r2SCAN on r2SCAN+rVV10 geometries gives a surface Rh atom (bonded to 9 Rh, and to Ru of the adsorbate; level with the adsorbate-free surface's top heavy atom; one of 3 alike) beside the adsorbed product of the step RuCp2 → Ru(C5H5)* + C5H5* on Rh(111) (clean surface) (coverage 1.01 per nm²) (remark: the product may have lower forms) an atoms-in-molecules (AIM) charge on Rh in the ground state of -0.10 e and a Bader atomic charge q(Rh) in the core-hole final state, hole charge counted of -0.21 e.